Task: estimate the r2SCAN result for the sodium chromium osmium oxide Na$_2$CrOsO$_6$ (R$\bar{3}$, rhombohedral).
Answer: net magnetic moment 0.2 μB/atom

Task: estimate the r2SCAN result for ZnNi(CN)4 (P42/mcm).
Answer: net magnetic moment 0.0 μB/atom

Q: What does r2SCAN+rVV10 give for the rubidium ruthenium phosphide Rb$_3$Ru$_4$P$_5$ (Im$\bar{3}$m, cubic)?
A: The net magnetic moment is 0.0 μB/atom.

Q: What does r2SCAN+rVV10 give for LiHo(CN$_2$)$_2$ (Pnnm, orthorhombic) (remark: 4f moments left out)?
A: The net magnetic moment is 0.0 μB/atom.

Task: estimate the PBE result for the Tm-Mg-Pt compound TmMgPt$_2$ (Fm$\bar{3}$m, cubic) (remark: 4f moments left out).
Answer: net magnetic moment 0.0 μB/atom

Task: estimate the r2SCAN result for the barium vanadium molybdenum oxide Ba$_2$VMoO$_6$ (Fm$\bar{3}$m, cubic).
Answer: net magnetic moment 0.0 μB/atom

Q: What does r2SCAN give for the cobalt beryllium boride CoBeB (Pna2$_1$, orthorhombic)?
A: The net magnetic moment is 0.0 μB/atom.

Task: estimate the r2SCAN result for the lithium magnesium chloride Li$_2$MgCl$_4$ (Imma, orthorhombic).
Answer: net magnetic moment 0.0 μB/atom

Q: What does r2SCAN give for UMo13P9 (P-6m2) (remark: the magnetic order is undecided)?
A: The net magnetic moment is 0.1 μB/atom.

Q: What does r2SCAN+rVV10 give for the copper iron chloride CuFeCl$_6$ (P2/m, monoclinic)?
A: The net magnetic moment is 0.9 μB/atom.

Task: estimate the r2SCAN result for MgTiN2 (Fd-3m).
Answer: net magnetic moment 0.0 μB/atom

Q: What does PBE give for Sb (antimony) (P6/mmm, hexagonal)?
A: The net magnetic moment is 0.0 μB/atom.

Q: What does rev-vdW-DF2 give for Y2Zr4CN2 (P-3m1)?
A: The net magnetic moment is 0.0 μB/atom.

Task: estimate the r2SCAN result for the Ni-Pb compound NiPb$_3$ (Cmce, orthorhombic).
Answer: net magnetic moment 0.0 μB/atom

Q: What does r2SCAN give for the Hf-Re compound HfRe$_2$ (Fd$\bar{3}$m, cubic)?
A: The net magnetic moment is 0.0 μB/atom.

Q: What does r2SCAN+U give for Rb3CoFe3O8 (P1)?
A: The net magnetic moment is 0.0 μB/atom.

Q: What does r2SCAN give for Gd$_2$TeS$_2$ (Immm, orthorhombic)?
A: The net magnetic moment is 0.0 μB/atom.

Q: What does r2SCAN give for Ba2Pd4Ag3In3 (Cmmm)?
A: The net magnetic moment is 0.0 μB/atom.

Task: estimate the r2SCAN result for the lithium strontium nickel nitride Li$_2$Sr$_2$Ni$_2$N$_3$ (I4/mmm, tetragonal).
Answer: net magnetic moment 0.0 μB/atom

Q: What does PBE give for SrCa5Sn3 (P3m1)?
A: The net magnetic moment is 0.0 μB/atom.

Q: What does r2SCAN give for the lutetium gold carbide Lu$_3$AuC (Pm$\bar{3}$m, cubic)?
A: The net magnetic moment is 0.2 μB/atom.

Q: What does r2SCAN give for the Y-Ta-Co-Sn compound YTaCo$_4$Sn$_2$ (I4$_1$/amd, tetragonal)?
A: The net magnetic moment is 0.5 μB/atom.

Task: estimate the r2SCAN+rVV10 result for NbOF$_3$ (niobium oxytrifluoride) (I$\bar{4}$, tetragonal).
Answer: net magnetic moment 0.0 μB/atom

Q: What does r2SCAN give for Ba8Mn2O9 (P-4m2)?
A: The net magnetic moment is 0.0 μB/atom.

Task: estimate the HSE06 result for the Li-Ca-Ga compound LiCa$_2$Ga (Fm$\bar{3}$m, cubic).
Answer: net magnetic moment 0.0 μB/atom

Q: What does r2SCAN give for Ho6PtAu (Amm2) (remark: 4f moments left out; the magnetic order is undecided)?
A: The net magnetic moment is 0.3 μB/atom.

Task: estimate the r2SCAN result for the titanium niobium platinum boride Ti$_2$Nb$_3$Pt$_3$B (P6$_3$/mcm, hexagonal).
Answer: net magnetic moment 0.0 μB/atom

Q: What does PBE give for YZnPO (R$\bar{3}$m, rhombohedral)?
A: The net magnetic moment is 0.0 μB/atom.

Task: estimate the PBE result for Rb2PdI6 (Fm-3m).
Answer: net magnetic moment 0.0 μB/atom

Q: What does PBE give for InAlF4 (C2221)?
A: The net magnetic moment is 0.0 μB/atom.

Task: estimate the r2SCAN result for LiMo$_3$C$_2$O$_2$ (P6$_3$/mmc, hexagonal).
Answer: net magnetic moment 0.0 μB/atom

Q: What does r2SCAN give for the lanthanum europium arsenide LaEuAs (I4/mmm, tetragonal)?
A: The net magnetic moment is 2.5 μB/atom.